Calculated properties

Crystal	Space group	System	Method	Substitutional energy [eV]
Cu2CoSnS4	I-42m	Sb substituting for Co, 1 in 4	SevenNet-l3i5 (machine-learned potential)	1.05